Calculated properties

When MgPdBr6 (R-3, #148) is calculated with r2SCAN+rVV10, the net moment is 0.00 μB per atom.

When Mg2ScAlS5 (P-3m1, #164) is calculated with r²SCAN, the computed band gap is 0.51 eV.

We ran r2SCAN0 on K2ThF6 (P-62m) and found that its energy of formation is -3.99 eV per atom.

When Li4Mo5F19 (C2/c, #15) is calculated with r2SCAN+U, the computed band gap is 4.12 eV.

We ran the RPA on formation and cohesion (on PBEsol's orbitals) on Sc2InGa (Fm-3m) (remark: from fcc In) and found that its formation energy by the RPA is -0.50 eV per atom.

We ran G₀W₀@r2SCAN (with r2SCAN's spin-orbit coupling added) on Cs2NaIrI6 (Fm-3m, #225) and found that its computed least direct gap by G0W0 with spin-orbit coupling is 2.19 eV and its computed excess of the least direct gap over the band gap by G0W0 with spin-orbit coupling is 0.00 eV.

We ran r2SCAN+rVV10 on RhSnS (P21/c, #14) and found that its bulk modulus is 131 GPa.

In the lab, SrSO4 (celestite, Pnma) shows a bulk modulus of 81.8 GPa (single crystal, 298 K, adiabatic). We ran PBEsol, Reuss's bound at 300 K on SrSO4 (P6222, #180) and found that its Reuss bulk modulus at 300 K by PBEsol is 51 GPa.

In the lab, TaBO4 (behierite, I41/amd) shows a density of 7.86 g/cm³. We ran GGA-PBE on TaBO4 (I41/a, #88) and found that its density is 8.51 g/cm³, its energy above competing phases is 214 meV/atom and its cohesive energy is 6.94 eV/atom.

When C15 NdIr2 is calculated with GGA-PBE, the density is 15.43 g/cm³ and the states at Fermi level is 0.47 per eV per atom.

We ran vdW-DF-cx on Lu2H2TeSe (P3m1, #156) and found that its density is 9.37 g/cm³ and its energy above competing phases is 29 meV/atom.

When S2O3Cl3 (C2, #5) is calculated with r2SCAN+D4, the energy of formation is -0.65 eV per atom.

When Mg7Ni5O9(OH)3F3 (P3m1, #156) is calculated with r2SCAN+U, the density is 4.15 g/cm³ and the energy above competing phases is 31 meV/atom.

We ran r²SCAN on Ta2CoB2 (Immm) and found that its bulk modulus is 301 GPa.

When KNaH2 (P4/mmm, #123) is calculated with r²SCAN, the density is 1.41 g/cm³, the energy above competing phases is 80 meV/atom and the cohesive energy is 1.86 eV/atom.

When GdCo2P2 (I4/mmm, #139) is calculated with r²SCAN, the net moment is 1.73 μB per atom.